First-principles data

compound, space group, functional, remark, maximum zone-center phonon frequency (no LO-TO splitting) [cm⁻¹]
Ag2InBS4, I-4, GGA-PBEsol, without LO-TO splitting, 606